Calculated properties

| Formula | System | Theory | Remark | Result |
|---|---|---|---|---|
| clean AlAs(110) | neutral Si atom on As's site, 1.36 nm² cell | rev-vdW-DF2//r²SCAN+rVV10 | r2SCAN+rVV10 missed its lab check; includes a rearrangement of the surface | segregation energy from the sixth atomic layer to the second atomic layer (negative if favourable) -0.12 eV |
| H/AlN(000-1) | neutral Ga atom on Al's site, 75% H coverage of the top-layer atoms, lateral cell area 1.00 nm² | r²SCAN+rVV10 | this method missed its lab check | segregation energy from the sixth atomic layer to the second atomic layer (negative if favourable) -0.06 eV; segregation energy from the sixth atomic layer to the fourth atomic layer (negative if favourable) -0.01 eV |
| chlorine-terminated Si(110) surface | neutral N atom on Si's site, periodic surface cell, 1.25 nm² | rev-vdW-DF2//r²SCAN+rVV10 | r2SCAN+rVV10 missed its lab check; includes a rearrangement of the surface; includes the strain of a crowded layer | segregation energy from the sixth atomic layer to the second atomic layer (negative if favourable) -0.80 eV; segregation energy from the sixth atomic layer to the third atomic layer (negative if favourable) -0.27 eV; segregation energy from the sixth atomic layer to the fourth atomic layer (negative if favourable) -0.08 eV |
| H/GaN(0001) | neutral Sb atom on N's site, 75% H coverage of the top-layer atoms, lateral cell area 1.05 nm² | rev-vdW-DF2//r²SCAN+rVV10 | r2SCAN+rVV10 missed its lab check; includes a rearrangement of the surface; other bonds change too | segregation energy from the sixth atomic layer to the second atomic layer (negative if favourable) -5.15 eV |